First-principles data

amorphous In-Ga-O with In:Ga = 1:2, In atom (bonded to 4 O at 2.04 to 2.16 Å), defect-free, melt-quenched sample 4; HSE06 on r2SCAN geometries (remark: such values missed their lab check, which had only other elements; a learned potential made the glass); C_Q(¹¹⁵In) -222 MHz
amorphous In-Ga-O with In:Ga = 2:1, In atom (bonded to 6 O; to 5 O without the defect; 3.99 Å from the defect) at interstitial H (charge -1; as H on metal; nearest metals In at 1.8 Å, In at 2.0 Å, Ga at 2.4 Å, Ga at 3.3 Å and Ga at 3.6 Å); HSE06 on r2SCAN geometries (remark: such values missed their lab check, which had only other elements; a learned potential made the glass; usually not the lowest form at this charge); C_Q(¹¹⁵In) 258 MHz
amorphous In-Ga oxide (In:Ga = 1:1), In atom (with a share of the trapped electrons; neighbours O at 2.12, 2.14, 2.16, 2.18 and 2.20 Å; nearest metal Ga at 3.04 Å; 2.37 Å from the defect) at an O vacancy (charge 0; the missing O was bonded to 3 In and 1 Ga; nearest metals In at 1.7 Å, In at 2.0 Å, In at 2.4 Å, Ga at 2.4 Å and Ga at 3.4 Å); HSE06 on r2SCAN geometries (remark: such values missed their lab check, which had only other elements; a learned potential made the glass); C_Q(¹¹⁵In) 278 MHz; quadrupole asymmetry parameter η 0.20
amorphous In-Zn oxide (In:Zn = 2:1), In atom (bonded to 5 O; 3.41 Å from the defect) at interstitial H (charge +1; as a hydroxyl; nearest metals Zn at 2.4 Å, In at 2.6 Å, In at 2.8 Å, In at 2.8 Å and In at 3.4 Å); HSE06 on r2SCAN geometries (remark: such values missed their lab check, which had only other elements; a learned potential made the glass; includes a lasting rearrangement of the glass); C_Q(¹¹⁵In) 134 MHz
amorphous In-Zn-O with In:Zn = 5:1, In atom (bonded to 6 O at 2.12 to 2.25 Å), defect-free, melt-quenched sample 4; r2SCAN meta-GGA (remark: such values missed their lab check, which had only other elements; a learned potential made the glass); C_Q(¹¹⁵In) 150 MHz; quadrupole asymmetry parameter η 0.69
amorphous In-Ga-Zn-O (In:Ga:Zn = 2:3:1), In atom (bonded to 6 O; 3.92 Å from the defect) at an O vacancy holding two H (charge 0; as two H on metals; the missing O was bonded to 1 In and 2 Ga; nearest metals In at 1.9 Å, Ga at 2.0 Å, Ga at 2.5 Å, Ga at 3.2 Å and Ga at 3.6 Å); r2SCAN meta-GGA (remark: such values missed their lab check, which had only other elements; a learned potential made the glass; includes a lasting rearrangement of the glass); C_Q(¹¹⁵In) 261 MHz; quadrupole asymmetry parameter η 0.68
amorphous In-Ga-Zn-O (In:Ga:Zn = 3:2:1), In atom (bonded to 6 O at 2.10 to 2.52 Å), defect-free, melt-quenched sample 7; r2SCAN meta-GGA (remark: such values missed their lab check, which had only other elements; a learned potential made the glass; the sign means little, as η is near 1); C_Q(¹¹⁵In) -199 MHz; quadrupole asymmetry parameter η 0.94
amorphous In-Ga-Zn oxide (In:Ga:Zn = 5:1:6), In atom (bonded to 5 O; 3.79 Å from the defect) at interstitial H (charge -1; as a hydroxyl; nearest metals Zn at 2.6 Å, In at 2.7 Å, Ga at 2.8 Å, Zn at 2.8 Å and In at 2.8 Å); LAK on r2SCAN geometries (remark: such values missed their lab check, which had only other elements; a learned potential made the glass; it may ionize in a larger cell; metals trap two of the electrons, and in HSE06 such forms are almost never as stable as charge +1); C_Q(¹¹⁵In) -261 MHz
amorphous In-Ga-Zn oxide (In:Ga:Zn = 10:1:1), In atom (bonded to 6 O; to 5 O without the defect; 3.76 Å from the defect) at an O vacancy (charge 0; the missing O was bonded to 4 In; nearest metals In at 1.4 Å, In at 2.1 Å, In at 2.2 Å, In at 2.5 Å and In at 3.8 Å); r2SCAN meta-GGA (remark: such values missed their lab check, which had only other elements; a learned potential made the glass; it may ionize in a larger cell); C_Q(¹¹⁵In) 365 MHz; quadrupole asymmetry parameter η 0.43
amorphous In-Ga-Zn-O (In:Ga:Zn = 3:1:1), In atom (bonded to 6 O; 2.94 Å from the defect) at an O vacancy with one H 2.7 Å away (charge -1; as H on metal; the missing O was bonded to 2 In and 1 Ga; the metals nearest to the vacant site are In at 1.5 Å, Ga at 1.7 Å, In at 2.9 Å, Zn at 3.2 Å and In at 3.3 Å); HSE06 on r2SCAN geometries (remark: such values missed their lab check, which had only other elements; a learned potential made the glass; metals trap two of the electrons, and in HSE06 such forms are almost never as stable as charge +1; includes a lasting rearrangement of the glass); C_Q(¹¹⁵In) 190 MHz
In2O3 in the amorphous state, In atom (bonded to 6 O; 3.66 Å from the defect) at interstitial H (charge -1; as H on metal; nearest metals In at 1.7 Å, In at 3.1 Å, In at 3.1 Å, In at 3.2 Å and In at 3.5 Å); r2SCAN meta-GGA (remark: such values missed their lab check, which had only other elements; a learned potential made the glass; usually not the lowest form at this charge; includes a lasting rearrangement of the glass); C_Q(¹¹⁵In) 174 MHz; quadrupole asymmetry parameter η 0.24
amorphous In-Ga-Zn-O (In:Ga:Zn = 2:1:3), In atom (bonded to 5 O; 3.93 Å from the defect) at an O vacancy (charge 0; the missing O was bonded to 3 In and 1 Zn; nearest metals Zn at 1.9 Å, In at 1.9 Å, In at 2.1 Å, In at 2.3 Å and Ga at 3.3 Å); HSE06 on r2SCAN geometries (remark: such values missed their lab check, which had only other elements; a learned potential made the glass); C_Q(¹¹⁵In) 261 MHz